Calculated properties

cubic GeTe (Fm-3m)
functional: r2SCAN
calculated bandgap energy: 0.2 eV
observed: GeTe (amorphous): optical gap 0.5 eV (300 K, photon energy where absorption coefficient is 100 cm-1, optical absorption)